InGaZnO4 in P2/m, interstitial F next to interstitial F, Ga and Zn ordered in rows, charge -1, spin 1/2, about Cs symmetry, nucleus: In with 6 O at 2.14 to 2.24 Å, 3.12 Å from the atom with the most spin by PBEsol on HSE06 geometries (remark: this charge is never the stable one; the sign means little, as η is near 1) -> quadrupole coupling eQVzz/h of ¹¹⁵In 165 MHz
bixbyite indium(III) oxide in Ia-3, Fe-on-In substitution, charge +1, spin 2, on the In site with 6 O at a mean 2.19 Å, about C2 symmetry, nucleus: In with 6 O at 2.12 to 2.39 Å, 3.85 Å from the atom with the most spin, mean of 2 alike by HSE -> quadrupole coupling eQVzz/h of ¹¹⁵In 250 MHz, field-gradient asymmetry η 0.40, net spin on the atom (in its Voronoi cell) 0.003 electrons, net s spin on the atom (in its PAW sphere) 0.001 electrons, net p spin on the atom (in its PAW sphere) 0.002 electrons